Simulation summary

Calculations on the reaction [C4H10O3Si]H* + RuO4 → [C4H10O3Si]RuO3(OH)* at a full inhibitor layer of butyltrihydroxysilane (bound by Si(nBu)(OH)3 → SiC4H11O3* + H*; 2.8 per nm²), less one molecule per cell, on methyl-terminated amorphous SiO2 with residual OH (2.8 Si-CH3 and 1.4 OH per nm²), a model of SiOCH (10 Pa gas pressure, 1.45 nm² cell) with transition-state theory on HSE06-D3(BJ)//r2SCAN+rVV10 (remark: not checked against measurements; an unconfirmed saddle; its electronic state is in doubt; one patch of a glass that a learned potential made; the product can fall back, so it assumes a further step that takes 1 s; the slab may have a lower form; with estimated vibrations) yield a log10 of the net rate per site in s⁻¹, ignoring competing reactions (150 °C) of -19.0, a log10 of the net rate per site in s⁻¹, ignoring competing reactions (250 °C) of -17.9 and a log10 of the net rate per site in s⁻¹, ignoring competing reactions (350 °C) of -17.0.
Calculations on the reaction HfCl4 → HfCl3* + Cl* on amorphous HfO2 film surface with an areal OH density of 6.7/nm² (10 Pa gas pressure, 1.19 nm² cell) with transition-state theory on HSE06-D3(BJ)//r2SCAN+rVV10 (remark: r2SCAN+rVV10 missed its lab check on sticking probabilities; one patch of a glass that a learned potential made; the product can fall back, so it assumes a further step that takes 1 s) yield a log10 of the net rate per site in s⁻¹, ignoring competing reactions (150 °C) of -2.7, a log10 of the net rate per site in s⁻¹, ignoring competing reactions (250 °C) of -2.1, a log10 of the net rate per site in s⁻¹, ignoring competing reactions (350 °C) of -1.7 and a log10 of the net rate per site in s⁻¹, ignoring competing reactions (450 °C) of -1.5.